Calculated properties

Calculations on Cr$_{2}$SbTe$_{6}$ (space group P$\bar{3}$1m, trigonal) with HSE yield a total magnetic moment per atom of 0.52 μB/atom.

With MS2, we obtain for Cr2TeO6 (space group P42/mnm) (spins alternating (100) planes) a total magnetic moment per atom of 0.00 μB/atom.

Calculations on CaNiO$_{2}$ (space group P4/mmm, tetragonal) with GGA-PBEsol (remark: doubtful) yield a total magnetic moment per atom of 0.11 μB/atom.

Calculations on Cd$_{3}$MnTe$_{4}$ (space group R3m, rhombohedral) (alternating spin-up and spin-down (10$\bar{1}$0) planes) with TASK yield a total magnetic moment per atom of 0.00 μB/atom.

Calculations on FeIrPtGa (space group F-43m) (on the lattice of FeIrNiGa) with TM yield a total magnetic moment per atom of 0.85 μB/atom.

With GGA-PBEsol, we obtain for V$_{5}$Ge$_{3}$ (space group P6$_{3}$/mcm, hexagonal) (biaxial ε$_{∥}$ = +1.5%, (0001) plane) a total magnetic moment per atom of 0.09 μB/atom.

Calculations on AlTiO₃ (space group Pnma, #62) with r²SCAN yield a total magnetic moment per atom of 0.20 μB/atom.

Calculations on La$_{2}$VNiO$_{6}$ (space group R$\bar{3}$, rhombohedral) (biaxial ε$_{∥}$ = -1%, (0001) plane) with HSE (remark: not the ground state) yield a total magnetic moment per atom of 0.30 μB/atom.

In the lab, unstrained FeGe (B20, P213) shows a saturation moment per atom of 0.5 μB (bulk, field-saturated helimagnet). Calculations on hexagonal FeGe (space group P6/mmm) (+3% uniaxial strain along [0001]) with GGA-PBEsol yield a total magnetic moment per atom of 0.67 μB/atom.

With WC, we obtain for MnIr$_{3}$ (space group I4/mmm, tetragonal) (two-up, one-down spin sequence) a total magnetic moment per atom of 0.15 μB/atom.

Calculations on AgCu$_{2}$MnSe$_{4}$ (space group Fmm2, orthorhombic) with HSE yield a total magnetic moment per atom of 0.25 μB/atom.

Calculations on C$_{4}$H$_{12}$CuN$_{2}$O$_{4}$ (space group P2$_{1}$/c, monoclinic) (under 1 GPa) with HSE06+D3 yield a total magnetic moment per atom of 0.04 μB/atom.

With HSE, we obtain for SrSn$_{2}$NiF$_{8}$ (space group P2/m, monoclinic) (in the SrCo$_{2}$NiF$_{8}$ lattice) a total magnetic moment per atom of 0.17 μB/atom.

Calculations on NpPt$_{2}$Ge$_{2}$ (space group I4/mmm, tetragonal) with DFT-LDA (remark: not the ground state) yield a total magnetic moment per atom of 0.78 μB/atom.

With TASK, we obtain for O (space group P42/mnm) (at 4.5 GPa) a total magnetic moment per atom of 1.00 μB/atom.

Calculations on K2LiMnH6 (space group P-3m1) with DFT-LDA yield a total magnetic moment per atom of 0.20 μB/atom.

With GGA-PBEsol, we obtain for WCoNi$_{6}$ (space group Fmmm, orthorhombic) a total magnetic moment per atom of 0.13 μB/atom.

With GGA-PBEsol, we obtain for FeSnPb (space group Ima2, orthorhombic) a total magnetic moment per atom of 0.57 μB/atom.

Calculations on CrCo$_{3}$Sb$_{4}$ (space group P$\bar{3}$m1, trigonal) (two-up, one-down spin sequence) with WC yield a total magnetic moment per atom of 0.15 μB/atom.

Calculations on MnRuCl6 (space group C2/m) (on the lattice of MnRuBr6) with DFT-LDA yield a total magnetic moment per atom of 0.83 μB/atom.

With LDA+U, we obtain for CuMnO$_{2}$ (space group P$\bar{1}$, triclinic) a total magnetic moment per atom of 0.00 μB/atom.

Calculations on Gd$_{2}$MoO$_{6}$ (space group I$\bar{4}$2m, tetragonal) with GGA-PBEsol yield a total magnetic moment per atom of 1.56 μB/atom.

Calculations on BaCoF$_{6}$ (space group R$\bar{3}$m, rhombohedral) with r²SCAN+rVV10 yield a total magnetic moment per atom of 0.62 μB/atom.

Calculations on Cd$_{4}$MnPd$_{5}$ (space group P4/mmm, tetragonal) (alternating spin-up and spin-down (001) planes) with r²SCAN yield a total magnetic moment per atom of 0.00 μB/atom.